| Formula | Symmetry | System | Method | Result |
|---|---|---|---|---|
| NaPd2GaSe4 | I-42d | - | DFT-HSE06 | theoretical Eg^dir 1.75 eV; ρ 4.50 g/cc |
| CaNiGa₂ | No. 63 | (041) facet, without spin polarization | DFT-r2SCAN | surface energy σ 1.04 J/m^2 |